{"compound": "ZrO2:Nd (Pca2₁, 6.25% cation-site substitution, 1.56% of O sites vacant for charge balance)", "system": "stress-free, one quasi-random Zr30Nd2O63 cell, uniform polarization reversal with oxygen crossing the cation planes, through Pbcm", "method": "HSE06 on r2SCAN+rVV10 geometries", "remark": "4f levels left out", "calculated band gap (at the transition state) [eV]": 4.77}
{"compound": "Hf0.5Zr0.5O2:Al (Pca2₁, 18.8% cation-site substitution, 4.69% of O sites vacant for charge balance)", "system": "stress-free, one quasi-random Hf13Zr13Al6O61 cell", "method": "HSE06 on r2SCAN+rVV10 geometries", "remark": "not checked against measurements", "calculated band gap (counting any defect levels) [eV]": 5.47}
{"compound": "wz-GaN:Ca,Ge with 16.7% Ca and 16.7% Ge as percentages of all cation sites", "system": "stress-free, one quasi-random Ga32Ca8Ge8N48 cell, lowest unconstrained path found for polarization reversal in 48 formula units", "method": "HSE06 on r2SCAN+rVV10 geometries", "calculated band gap (at the transition state) [eV]": 2.08}
{"compound": "Sc-doped m-Hf0.25Zr0.75O2 (P21/c), 6.25 cat% Sc, with 1.56% compensating O vacancies", "system": "stress-free, one quasi-random Zr23Hf7Sc2O63 cell", "method": "LDA", "remark": "not checked against measurements", "calculated band gap (counting any defect levels) [eV]": 3.49}
{"compound": "wz-GaN:Mg,Nb with 16.7% Mg and 8.33% Nb as percentages of all cation sites", "system": "stress-free, one quasi-random Ga36Mg8Nb4N48 cell", "method": "r2SCAN", "remark": "the same calculation in HSE06 missed its lab check", "calculated band gap (counting any defect levels) [eV]": 1.92}
{"compound": "wurtzite GaN with Lu on 8.33% of the cation sites", "system": "(0001) film at -3% biaxial strain, one quasi-random Ga44Lu4N48 cell, uniform polarization reversal through the layered hexagonal structure", "method": "HSE06 on r2SCAN+rVV10 geometries", "calculated band gap (at the transition state) [eV]": 2.63}
{"compound": "polar orthorhombic Hf0.5Zr0.5O2 (No. 29) with 9.38% of the anions replaced by N and 4.69% of the O sites vacant to balance charge", "system": "stress-free, one quasi-random Hf16Zr16O55N6 cell", "method": "PBEsol", "remark": "not checked against measurements; a more distorted form of the stress-free polar phase is lower", "calculated band gap (counting any defect levels) [eV]": 3.08}
{"compound": "Er-doped m-HfO2 (P21/c), 6.25 cat% Er, with 1.56% compensating O vacancies", "system": "clamped to the polar phase's (001) plane at +2% biaxial strain, in its own lowest orientation, one quasi-random Hf30Er2O63 cell", "method": "LDA", "remark": "not checked against measurements; 4f levels left out", "calculated band gap (counting any defect levels) [eV]": 3.67}
{"compound": "Te-doped t-Hf0.5Zr0.5O2 (P42/nmc, 3.12% Te on cation sites)", "system": "stress-free, one quasi-random Zr16Hf15TeO64 cell", "method": "HSE06 on r2SCAN+rVV10 geometries", "remark": "not checked against measurements", "calculated band gap (counting any defect levels) [eV]": 4.79}
{"compound": "rocksalt-structured Al0.67Sc0.33N with substitutional Lu at a cation fraction of 8.33%", "system": "stress-free, one quasi-random Al28Sc16Lu4N48 cell", "method": "HSE06 on r2SCAN+rVV10 geometries", "remark": "this method missed its lab check", "calculated band gap (counting any defect levels) [eV]": 2.09}
{"compound": "perovskite-type SrTiO3", "system": "(001) film at 0% biaxial strain, space group Cc", "method": "r2SCAN+rVV10", "remark": "not checked against measurements; its symmetry isn't settled", "calculated band gap [eV]": 2.40}
{"compound": "Si-substituted Pbca ZrO2 (antipolar orthorhombic), Si/(all cations) = 6.25%", "system": "clamped to the polar phase's (001) plane at 0% biaxial strain, in its own lowest orientation, one quasi-random Zr30Si2O64 cell", "method": "LDA", "remark": "not checked against measurements", "calculated band gap (counting any defect levels) [eV]": 3.57}
{"compound": "gallium and niobium co-doped HfO2, antipolar orthorhombic phase (Pbca), at 12.5% and 12.5% of cation sites, respectively", "system": "stress-free, one quasi-random Hf24Ga4Nb4O64 cell", "method": "HSE06 on r2SCAN+rVV10 geometries", "remark": "not checked against measurements", "calculated band gap (counting any defect levels) [eV]": 4.52}
{"compound": "bilayer PtSe2 stacked AbC AcB with one layer rotated in plane by 180°", "system": "sites lettered from the bottom, anions in capitals", "method": "rev-vdW-DF2", "remark": "not checked against measurements", "calculated band gap [eV]": 0.50}
{"compound": "monoclinic (P21/c) Hf0.5Zr0.5O2 with Sn on 6.25% of the cation sites", "system": "clamped to the polar phase's (001) plane at 0% biaxial strain, in its own lowest orientation, one quasi-random Hf15Zr15Sn2O64 cell", "method": "PBEsol", "remark": "not checked against measurements", "calculated band gap (counting any defect levels) [eV]": 3.54}
{"compound": "antipolar orthorhombic Pbca Hf0.5Zr0.5O2 with a gadolinium cation fraction of 6.25% and a compensating oxygen-vacancy concentration of 1.56% of O sites", "system": "clamped to the polar phase's (001) plane at +3% biaxial strain, in its own lowest orientation, one quasi-random Hf15Zr15Gd2O63 cell", "method": "HSE06 on r2SCAN+rVV10 geometries", "remark": "not checked against measurements; 4f levels left out", "calculated band gap (counting any defect levels) [eV]": 5.08}
{"compound": "cassiterite (stannic oxide)", "experiment": "band gap 3.54 eV", "method": "DD-PBE0 on r2SCAN+rVV10 geometries", "calculated band gap [eV]": 3.30}
{"compound": "periodically repeated stack of (001)-oriented TiO2 and HfO2 layers on a common anatase lattice", "system": "2 and 2 cation planes in turn, stress-free, space group P21/m", "method": "HSE06 on r2SCAN+rVV10 geometries", "remark": "not checked against measurements", "calculated band gap [eV]": 4.08}
{"compound": "180° domain wall of (010) orientation in ZrO2 in its polar orthorhombic Pca2_1 structure", "system": "with the tetragonal pattern reversed and the polar layers shifted by half a cell, strained across the polar axis by 0% along a and +3% along b", "method": "HSE06 on r2SCAN+rVV10 geometries", "remark": "not checked against measurements", "calculated band gap (of a single domain, on the supercell's k-mesh) [eV]": 5.44, "calculated band gap (with the walls, on the supercell's k-mesh) [eV]": 5.26, "valence band edge relative to a single domain's [eV]": 0.05, "conduction band edge relative to a single domain's [eV]": -0.13}
{"compound": "wz-Al0.67Sc0.33N:Ca,Si with 4.17% Ca and 4.17% Si as percentages of all cation sites", "system": "stress-free, one quasi-random Al28Sc16Si2Ca2N48 cell, uniform polarization reversal through the layered hexagonal structure", "method": "HSE06 on r2SCAN+rVV10 geometries", "calculated band gap (at the transition state) [eV]": 2.90}
{"compound": "B-doped wurtzite Ga0.75Sc0.25N with B on 4.17% of cation sites", "system": "stress-free, one quasi-random Ga34Sc12B2N48 cell", "method": "LDA", "remark": "the same calculation in HSE06 missed its lab check", "calculated band gap (counting any defect levels) [eV]": 2.65}
{"compound": "rutile TiO2/ZrO2 (001) superlattice", "system": "5 and 1 cation planes in turn, stress-free, space group Cmcm", "method": "DD-PBE0 on r2SCAN+rVV10 geometries", "remark": "not checked against measurements; the rutile cell can't hold a distortion that may lower it", "calculated band gap [eV]": 3.30}
{"compound": "HfO2:Al,F (P21/c monoclinic) with 6.25% cation-site Al and 3.12% anion-site F", "system": "stress-free, one quasi-random Hf30Al2O62F2 cell", "method": "HSE06 on r2SCAN+rVV10 geometries", "remark": "not checked against measurements", "calculated band gap (counting any defect levels) [eV]": 5.68}
{"compound": "wurtzite AlN with Gd on 33.3% of the cation sites", "system": "(0001) film at -2% biaxial strain, one quasi-random Al32Gd16N48 cell, uniform polarization reversal through the layered hexagonal structure", "method": "HSE06 on r2SCAN+rVV10 geometries", "remark": "4f levels left out", "calculated band gap (at the transition state) [eV]": 2.73}
{"compound": "La/Ta co-substituted Hf0.5Zr0.5O2 (monoclinic, P21/c) with cation fractions of 12.5% and 12.5%, respectively", "system": "stress-free, one quasi-random Hf12Zr12La4Ta4O64 cell", "method": "PBEsol", "remark": "not checked against measurements", "calculated band gap (counting any defect levels) [eV]": 3.24}
{"compound": "wurtzite GaN with Mg on 33.3% of the cation sites and Nb on 16.7% of the cation sites", "system": "stress-free, one quasi-random Ga24Mg16Nb8N48 cell, lowest unconstrained path found for polarization reversal in 48 formula units", "method": "HSE06 on r2SCAN+rVV10 geometries", "calculated band gap (at the transition state) [eV]": 2.48}
{"compound": "ZrO2:Sc (Pca2₁, 12.5% cation-site substitution, 3.12% of O sites vacant for charge balance)", "system": "stress-free, one quasi-random Zr28Sc4O62 cell, uniform polarization reversal with oxygen crossing the cation planes, through Pbcm", "method": "HSE06 on r2SCAN+rVV10 geometries", "remark": "the polar phase is strongly distorted", "calculated band gap (at the transition state) [eV]": 4.56}
{"compound": "a 5-layer stack of MoS2 in AbA BcB CaC BcB AbA stacking", "system": "sites lettered from the bottom, anions in capitals", "method": "HSE06 on r2SCAN+rVV10 geometries", "remark": "not checked against measurements", "calculated band gap [eV]": 1.47}
{"compound": "Al0.75Sc0.25N with dual cation substitution by Zn (2.08%) and Si (2.08%) in the layered-hexagonal (h-BN-type) phase, layers held planar", "system": "stress-free, one quasi-random Al34Sc12SiZnN48 cell", "method": "r2SCAN+rVV10", "remark": "the same calculation in HSE06 missed its lab check", "calculated band gap (counting any defect levels) [eV]": 2.30}
{"compound": "Al-doped m-HfO2 (P21/c), 6.25 cat% Al, with 1.56% compensating O vacancies", "system": "clamped to the polar phase's (111) plane at +3% biaxial strain, in its own lowest orientation, one quasi-random Hf30Al2O63 cell", "method": "HSE06 on r2SCAN+rVV10 geometries", "remark": "not checked against measurements", "calculated band gap (counting any defect levels) [eV]": 5.64}
{"compound": "MoS2 monolayer on a polar CuBiP2S6 monolayer", "system": "2×2 on 1×1 cells, the polar layer strained to fit, the polar layer's dipole away from MoS2, which lies on its side without the Cu", "method": "r2SCAN+rVV10", "remark": "not checked against measurements", "calculated band gap [eV]": 1.68}
{"compound": "La-doped wurtzite AlN with La on 16.7% of cation sites", "system": "stress-free, one quasi-random Al40La8N48 cell", "method": "HSE06 on r2SCAN+rVV10 geometries", "remark": "this method missed its lab check", "calculated band gap (counting any defect levels) [eV]": 3.62}